Computed values

| crystal | symmetry | case | theory | result |
|---|---|---|---|---|
| Zn2AgLa | Fm-3m | - | rSCAN | density of states within about 0.2 eV of the Fermi level 0.400 states/eV per atom; mean Fermi velocity 4.899 10⁵ m/s |
| ZrTi4N4 | I4/m | - | DFT-PBEsol | elastic constant C33 478.2 GPa; elastic constant C44 129.4 GPa; Poisson's ratio (Hill average) 0.252; longitudinal speed of sound in a polycrystal 8.731 km/s; transverse speed of sound in a polycrystal 5.025 km/s; elastic Debye temperature 750.7 K |
| GaNiO3 | P6_3/mmc | biaxially strained by -0.5% in the (11-20) plane | DFT-PBEsol | lowest optical phonon at the zone centre (negative if imaginary) 89.30 cm⁻¹ |
| Zn2CdTe3 | P31m | - | DFT-r2SCAN | lowest optical phonon at the zone centre (negative if imaginary) 36.64 cm⁻¹; mean lattice thermal conductivity at 300 K 5.718 W/(m K); lattice thermal conductivity across the c axis at 300 K 5.694 W/(m K); lattice thermal conductivity along the c axis at 300 K 5.766 W/(m K); mean lattice thermal conductivity at 300 K with a single isotope of each element 5.839 W/(m K) |
| Ir6Hf2C | Fm-3m | - | DFT-PBEsol | phonon-limited resistivity at 300 K 18.7 μΩ cm |
| IrSrRbH6 | F-43m | with the lattice vectors of CsSrIrH6 | DFT-PBEsol | lowest optical phonon at the zone centre (negative if imaginary) 72.93 cm⁻¹; mean electronic relative permittivity 3.477; long-wavelength refractive index (mean over directions) 1.865; birefringence (extraordinary less ordinary index) 0.000 |
| Ru2Ni | P-3m1 | - | DFT-PBEsol | volume 12.6 Å³ per atom |
| Sr2HFCl2 | P-4m2 | - | DFT-r2SCAN | lowest optical phonon at the zone centre (negative if imaginary) 105.1 cm⁻¹; mean electronic relative permittivity 3.030; long-wavelength refractive index (mean over directions) 1.741; birefringence (extraordinary less ordinary index) 0.002 |